At the binary-encounter-Bethe (BEB) theory on G0W0 levels//ωB97X-D3(BJ) level, gaseous SnCl(OMe) (name: chloro(methoxo)tin) (remark: not checked against measurements) shows a total electron-impact ionization cross section at 100 eV of 12.0 Å², a total electron-impact ionization cross section at 200 eV of 9.31 Å², a total electron-impact ionization cross section at 500 eV of 5.36 Å² and a total electron-impact ionization cross section at 1000 eV of 3.22 Å².
According to binary-encounter-Bethe (BEB) theory on G0W0 levels//ωB97X-D3(BJ), gaseous PbH4 (name: lead tetrahydride) (remark: not checked against measurements; too low, as an outer core shell is left out) has a total electron-impact ionization cross section at 100 eV of 5.45 Å², a total electron-impact ionization cross section at 200 eV of 3.90 Å², a total electron-impact ionization cross section at 500 eV of 2.11 Å² and a total electron-impact ionization cross section at 1000 eV of 1.24 Å².
At the binary-encounter-Bethe (BEB) theory on G0W0 levels//ωB97X-D3(BJ) level, gaseous SrF2 (name: strontium difluoride) (remark: not checked against measurements) shows a total electron-impact ionization cross section at 100 eV of 6.05 Å², a total electron-impact ionization cross section at 200 eV of 5.20 Å², a total electron-impact ionization cross section at 500 eV of 3.29 Å² and a total electron-impact ionization cross section at 1000 eV of 2.05 Å².
At the binary-encounter-Bethe (BEB) theory on G0W0 levels//ωB97X-D3(BJ) level, gaseous c-C4H7F (name: fluorocyclobutane) (remark: not checked against measurements) shows a total electron-impact ionization cross section at 100 eV of 11.2 Å², a total electron-impact ionization cross section at 200 eV of 9.22 Å², a total electron-impact ionization cross section at 500 eV of 5.56 Å² and a total electron-impact ionization cross section at 1000 eV of 3.41 Å².